Calculated properties

- gas-phase insertion reaction of GeH2 with TiBr4 giving Ti(GeH2Br)Br3: ωB97X-D3(BJ) ΔS‡(298 K, 1 bar) relative to separated reactants on the singlet surface -135.8 J/(mol K), zero-point energy correction to the activation enthalpy from separated reactants (singlet pathway) 6.6 kJ/mol
- atomic I on Cl-precovered Ru(0001) (5.9 Cl/nm²), 1.02 nm² cell: optB88-vdW//rev-vdW-DF2 (remark: the same calculation in rev-vdW-DF2 missed its lab check on clean surfaces) adsorption energy E_ads (negative = bound) -3.07 eV, adsorption energy difference from the bare surface (positive if weaker) 0.54 eV
- zinc-blende SiC, Li-on-Si substitution, charge -1, 2 unpaired electrons: r2SCAN + T-matrix (remark: not checked against measurements; the defect's scattering is probably a little low; a charged defect's resonance can depend on the cell's size; leaves out scattering by the defect's spin or reorientation; rough, as its electronic state depends on the k-points) lowest-lying phonon scattering resonance frequency, phase-shift derived, sharp or broad 13 THz
- monoclinic ZrO2, Mn-on-Zr substitution, charge +1, spin 2, about C1 symmetry, nucleus: O with 1 Mn at 2.05 Å and 2 Zr at 2.36 to 2.37 Å, 2.05 Å from the atom with the most spin: r2SCAN on HSE06 geometries ¹⁷O quadrupole coupling constant -11.6 MHz, net unpaired spin inside the atomic Voronoi polyhedron 0.772 electrons
- gallium zinc oxide (amorphous, 5 Ga per 1 Zn), Ga atom (with a share of the trapped electrons; neighbours O at 1.86, 1.90 and 1.95 Å; nearest metal Ga at 2.46 Å; 1.48 Å from the defect) at an O vacancy with one H 2.1 Å away (charge -1; as H on metal; the missing O was bonded to 3 Ga; the metals nearest to the vacant site are Ga at 1.5 Å, Ga at 1.7 Å, Ga at 2.5 Å, Ga at 3.5 Å and Zn at 3.5 Å): HSE06 on r2SCAN geometries (remark: such values missed their lab check; a learned potential made the glass; metals trap two of the electrons; the sign means little, as η is near 1) ⁷¹Ga quadrupole coupling constant (C_Q) 19.4 MHz, electric-field-gradient (EFG) asymmetry η 0.90
- (111) surface of BaF2, reaction Ba* + 2 F* + Ga(NMe2)3(g) → Ba vacancy + BaF(NMe2)(g) + GaF(NMe2)2(g) at a top Ba atom (originally bonded to 7 F), 1.48 nm² cell: HSE06-D3(BJ)//r2SCAN+rVV10 (remark: r2SCAN+rVV10 missed its lab check on which materials etch) overall reaction energy, normalized per atom removed 6.82 eV
- SiO2/Si0.5Ge0.5(001) strained to Si, Ge atom (bonded to 2 Si at 2.41 to 2.58 Å and 2 Ge at 2.45 to 2.46 Å; 4.2 Å from the defect's centre; 7.7 Å into the Si0.5Ge0.5 from the other interface) at interstitial H (charge -1; 7.9 Å into the Si0.5Ge0.5 from the interface) in a stack: r2SCAN ΔSCF on HSE06 geometries (remark: atoms' shifts narrowly missed their lab check; one small model of the interface; the alloy is an ordered stand-in) Ge 2p binding energy shift with respect to the same atom without the defect -0.71 eV
- monoclinic HfO2(-111), bare, reaction Si2H6 → SiH3* + SiH3* (dissociative adsorption), 1.31 nm² cell: r2SCAN+rVV10 (remark: charges from the smooth valence density) net Bader charge on the gas-derived atoms with the products adsorbed 0.30 e
- β-Si3N4(0001) with 6.0 NH2/nm² and 6.0 NH/nm², band of the less bonded N-H stretch of hydrogen-bonded NH2 bonded to Hf and Si (one mode per cell) at the reacting site after the step N-H* + HfI4 → N-HfI3* + HI, 1.5 nm² cell: r2SCAN+rVV10 (remark: such values missed their lab check in r2SCAN+rVV10; the product may have lower forms; rough for a hydrogen-bonded group) ν_anh (Morse estimate) 3244 cm-1
- amorphous oxide with a metal composition of In:Ga:Zn = 1:2:1, O atom (bonded to 2 In and 1 Ga; to 1 In, 1 Ga and 1 Zn without the defect; 2.75 Å from the defect) at an O vacancy (charge +2; the missing O was bonded to 1 In and 2 Zn; nearest metals Zn at 2.0 Å, In at 2.0 Å, Zn at 2.1 Å, Ga at 3.5 Å and In at 3.7 Å): HSE06 on r2SCAN geometries (remark: such values missed their lab check; a learned potential made the glass; includes a lasting rearrangement of the glass) ¹⁷O C_Q 4.73 MHz
- surface reaction O2(a) → 2 O(a) on iridium (211) precovered with 1.6 MeCp per square nanometre, 1.82 nm² cell: optB88-vdW//rev-vdW-DF2 (remark: not checked against measurements; an adsorbed state may be short-lived) reaction energy relative to isolated adsorbed species, without coadsorbate interactions -2.64 eV
- gaseous Co(SiH3)(CO)3, name: tricarbonyl(silyl)cobalt: CCSD(T)//ωB97X-D3(BJ) (remark: not checked against measurements; a large triples correction; spin-contaminated) adiabatic ionisation potential (AIP) for forming the rearranged cation 7.96 eV
- Ag-doped Σ19 (116)[1-10] symmetric tilt grain boundary of bcc Mo, substituting for Mo, 3.27 solute atoms per nm²: LAK + Landauer transport (remark: the same calculation in r2SCAN missed its lab check on pure metals' clean boundaries; may not be converged) ΔRA relative to the clean boundary 0.061 fΩ m², areal resistance 0.957 fΩ m², average probability of electron reflection 53.3 %, specific Landauer conductance (per unit area) 0.5572 ×10¹⁵ S/m²
- La-doped antipolar orthorhombic Pbca Hf0.5Zr0.5O2 with 12.5% La on the cation sites and 3.12% charge-compensating O vacancies on the O sites, clamped to the polar phase's (111) plane at 0% biaxial strain, in its own lowest orientation, one quasi-random Hf14Zr14La4O62 cell: r2SCAN+rVV10 volume per cation 34.73 Å^3, mean in-plane stress (tensile positive) 0.5 GPa
- wurtzite-type Zn0.67Mg0.33O containing Ti at 4.17% of cation sites and charge-balancing cation vacancies at 4.17% of cation sites, stress-free, one quasi-random Zn28Mg16Ti2O48 cell: DFT (LDA) (remark: the same calculation in HSE06 missed its lab check) calculated bandgap (counting any defect levels) 1.71 eV
- the gas-phase dissociative electron attachment e⁻ + BMe2(OSiMe3) → BMe2⁻ + OSiMe3: CCSD(T)//ωB97X-D3(BJ) (remark: not checked against measurements) 0 K thermochemical threshold energy 6.34 eV
- indium gallium oxide (amorphous, 1 In per 5 Ga), O atom (bonded to 1 In and 3 Ga; 3.89 Å from the defect) at an O vacancy (charge 0; the missing O was bonded to 1 In and 2 Ga; nearest metals In at 1.8 Å, Ga at 1.8 Å, Ga at 3.0 Å, Ga at 3.1 Å and Ga at 3.5 Å): DFT-r2SCAN (remark: such values missed their lab check; a learned potential made the glass) ¹⁷O C_Q -2.44 MHz, electric-field-gradient (EFG) asymmetry η 0.28
- gallium zinc oxide (amorphous, 1 Ga per 2 Zn), O atom (neighbours Zn at 1.95 Å (which has 4 O), Zn at 1.98 Å (3 O), Ga at 2.00 Å (4 O), Zn at 2.10 Å (4 O); 2.28 Å from the defect) at an O vacancy (charge 0; the missing O was bonded to 2 Ga and 2 Zn; nearest metals Ga at 1.5 Å, Zn at 1.5 Å, Ga at 1.9 Å, Zn at 2.9 Å and Ga at 3.5 Å): LAK with a full core hole on r2SCAN geometries (remark: such values missed their lab check; a learned potential made the glass) O K-edge XAS onset shift vs. the same atom in the defect-free structure -0.36 eV, O K-edge XANES centroid shift (same atom, with defect minus without) -0.09 eV
- MgO (Fm-3m), Ti-on-Mg substitution adjacent to a H interstitial defect, charge -1, spin 1, about C3v symmetry, nucleus: H with 1 Ti at 1.69 Å and 3 Mg at 1.79 Å, part of the defect, 1.69 Å from the atom with the most spin: DD-PBE0 on HSE06 geometries ¹H isotropic hyperfine coupling constant -21.9 MHz, ¹H anisotropic hyperfine constant b (A∥ = a + 2b) 11.3 MHz, net unpaired spin inside the atomic Voronoi polyhedron 0.055 electrons
- slab model of the monoclinic ZrO2 (-111) surface (P21/c, free-standing, 6 cation layers), bare, doped with 1 Sn for Zr per 44 Å² cell, dopants in the second cation layer: one-shot HSE06 on r2SCAN+rVV10 orbitals and geometries (remark: the same calculation in r2SCAN+rVV10 missed its lab check) segregation energy from the film's middle (negative if favorable) -0.069 eV per Sn
- Nb at the Σ3 (111)[1-10] symmetric tilt grain boundary in fcc Cu, one solute atom per 0.66 nm²: DFT-PBEsol (remark: the same calculation in r2SCAN missed its lab check) ΔE_seg for the most stable segregation site, bulk Cu substitutional reference (negative = attractive) -0.01 eV
- (Mg, Sb) co-doped anatase TiO2 (4 Mg_Ti + 8 Sb_Ti in 12 f.u.), lowest arrangement found, stress-free, space group Cm, the ideal anatase cell's axes a ≤ b, single domain at 0 K and fixed strain: r2SCAN+rVV10 with PBEsol's Born charges and ε∞ (remark: this method missed its lab check) ε_r along a between E = −1 and +1 MV/cm 9.47, change in a-axis polarization from 0 to 1 MV/cm 0.75 μC/cm², dielectric energy density under a field of 1 MV/cm applied along a 0.38 J/cm³
- Ge(111), with one H on each top Ge atom, etch step (*Ge)SiH2(OH) → *GeH + SiH(OH)(g) (SiH(OH) leaving), 1.25 nm² cell: r2SCAN+rVV10 (remark: its k-points omit Γ, so the gap may be too wide) calculated electronic gap of the starting thin slab model, counting surface states 1.48 eV, calculated electronic band gap of the thin slab model at the end of the step, including surface states, with any evolved gas removed 1.49 eV
- corundum (Al2O3), F-on-O substitution adjacent to a Zn-on-Al substitution, in its lowest form at each charge: HSEsol (remark: not checked against measurements) defect relaxation volume in charge state -2 at E_F = E_VBM 11.2 Å^3, ΔV_rel (q = -2, E_F = E_C) -4.6 Å^3, ∂E^f/∂ε_biax, (001) plane, tensile ε > 0, q = -2, E_F = VBM -495 meV/%, strain sensitivity of the defect formation energy under [100] uniaxial tensile stress, signed minimum over orientations (q = -2, Fermi level at VBM) -211 meV/%, upper limit over orientations of the formation energy vs. tensile strain slope, uniaxial stress along [100], charge -2, Fermi energy at the valence band edge -152 meV/%